Calculated properties

Calculations on K2Al2Se3S [P1, triclinic] with r2SCAN yield a density of 2.505 g/cm³, a mean distance to the nearest neighbour of 2.556 Å, a lattice constant a of 6.035 Å, a lattice constant b of 7.181 Å, a lattice constant c of 7.207 Å and a mean distance from S to its 2 nearest neighbours of 2.252 Å.

Calculations on intermetallic ScMgLa2 [Pmm2, orthorhombic] with r2SCAN yield a density of 4.816 g/cm³, a mean distance to the nearest neighbour of 3.340 Å, a lattice constant a of 3.460 Å, a lattice constant b of 4.981 Å, a lattice constant c of 6.942 Å and a mean distance from the Sc site to its 12 nearest neighbours of 3.463 Å.